Q: What does LDA give for tetragonal BaPbTi2O6 in P4mm?
A: The formation energy is -3.1 eV/atom.

Task: estimate the r2SCAN result for monoclinic K6Cu2IBr3 in C2.
Answer: formation energy -1.1 eV/atom

Task: estimate the PBEsol result for monoclinic Ti5Mn3Ge4 in C2/m.
Answer: formation energy -0.6 eV/atom

Task: estimate the MACE-MPA-0+D3(BJ) (machine-learned potential) result for orthorhombic ordered Ba0.75Sr0.25O2 in Immm.
Answer: formation energy -2.1 eV/atom

Task: estimate the r²SCAN+rVV10 result for trigonal ordered NbSe1.75S0.25 in P3m1.
Answer: formation energy -1.0 eV/atom

Q: What does r²SCAN+SOC give for Fr2TlInCl6 in Fm-3m?
A: The formation energy is -1.7 eV/atom.

Q: What does HSE06 give for hexagonal ordered Ba0.5Sr0.5Zn2 in P6/mmm (remark: doubtful: it includes the strain energy of another functional's geometry)?
A: The formation energy is -0.2 eV/atom.

Task: estimate the HSE06 result for trigonal Sn5Ge4Si3 in P3m1 (remark: doubtful: it includes the strain energy of another functional's geometry).
Answer: formation energy 0.1 eV/atom

Q: What does PET-OMAD-S (machine-learned potential) give for monoclinic ZnSnSSe in P2/m?
A: The formation energy is -0.4 eV/atom.

Q: What does r2SCAN give for LaNi2Si in Pmmn?
A: The formation energy is -0.6 eV/atom.

Task: estimate the PBEsol result for monoclinic Ta3NbAsSb3 in Cm.
Answer: formation energy -0.2 eV/atom

Task: estimate the SevenNet-0 (machine-learned potential) result for hexagonal Sc3O in P6322.
Answer: formation energy -1.5 eV/atom

Q: What does r²SCAN+D3(BJ) give for MgCd3HgSeTe4 in Cm (remark: doubtful: it includes the strain energy of another functional's geometry)?
A: The formation energy is -0.6 eV/atom.

Task: estimate the PBEsol result for rhombohedral ZnHfN2 in R-3m.
Answer: formation energy -1.0 eV/atom

Q: What does AM05+SOC give for hexagonal Sc2LaSi6 in P6/mmm (remark: doubtful: it includes the strain energy of another functional's geometry)?
A: The formation energy is -0.5 eV/atom.

Task: estimate the r²SCAN+SOC result for monoclinic Ba2MgIn3 in Cm (remark: doubtful: it includes the strain energy of another functional's geometry).
Answer: formation energy -0.5 eV/atom

Q: What does r²SCAN+SOC give for orthorhombic ordered WSi0.25Ge1.75 in Imm2?
A: The formation energy is 0.1 eV/atom.

Q: What does WC give for trigonal KLiZrF6 in P312?
A: The formation energy is -3.5 eV/atom.

Q: What does HSE06 give for BeHgCdO3 in Imm2?
A: The formation energy is -1.1 eV/atom.

Task: estimate the PBEsol result for monoclinic Gd3CsNa2S6 in C2/m.
Answer: formation energy -1.8 eV/atom

Q: What does optPBE-vdW give for tetragonal MgScPt in I4mm?
A: The formation energy is -0.8 eV/atom.

Task: estimate the PBEsol result for tetragonal Lu3O4Br in P4/mmm.
Answer: formation energy -3.2 eV/atom

Q: What does PBEsol give for monoclinic In2GaN3 in Pm?
A: The formation energy is -0.1 eV/atom.

Task: estimate the HSE06 result for WPt3 in P4/mmm (remark: doubtful: it includes the strain energy of another functional's geometry).
Answer: formation energy -0.3 eV/atom